First-principles data

dimerized (100) surface of Si0.5Ge0.5 with (2×1) periodicity and one hydrogen atom adsorbed on each dimer atom, surface Ge atom (bonded to H, 2 Si and Ge; level with the surface's top heavy atom; one of 2 alike); PBEsol ΔSCF on r2SCAN+rVV10 geometries (remark: one random arrangement of the alloy; a 3p hole stands in for the 3d one); germanium 3d5/2 ionisation energy referred to the vacuum level and calibrated against one measured line: 33.88 eV; Ge 3d5/2 chemical shift referenced to the substrate's own Ge 3d5/2 line: 0.19 eV
bare Ge(111), with adatoms and rest atoms (2×2), surface Ge atom (bonded to 4 Ge; 2.0 Å below the surface's top heavy atom; one of 9 alike); HSE06 ΔSCF on r2SCAN+rVV10 geometries (remark: the real surface's full reconstruction is left out; a 3p hole stands in for the 3d one); germanium 3d5/2 ionisation energy referred to the vacuum level and calibrated against one measured line: 33.66 eV; Ge 3d5/2 chemical shift referenced to the substrate's own Ge 3d5/2 line: -0.17 eV